DFT results

* Ba2SrTi3O9 [Cmm2]: DFT-r2SCAN conduction-band effective mass 0.70 m₀
* TlCa2MnCl8 [P2/m]: r²SCAN+U+rVV10 conduction-band effective mass 2.80 m₀
* ScIn3S6 [R3]: DFT-r2SCAN conduction-band effective mass 0.46 m₀
* C6H17Cl3GeO2P2 [P-1]: r²SCAN+rVV10 conduction-band effective mass 6.80 m₀
* RbMgMnCl5 [C2/c]: r²SCAN+U+rVV10 conduction-band effective mass 2.80 m₀
* Cs2RbMg2Br7 [I4/mmm]: r²SCAN+rVV10 conduction-band effective mass 0.44 m₀
* PdSi64 [R-3m]: DFT-r2SCAN conduction-band effective mass 0.33 m₀
* NaTmBr4 [P2/m]: r²SCAN+rVV10 conduction-band effective mass 1.00 m₀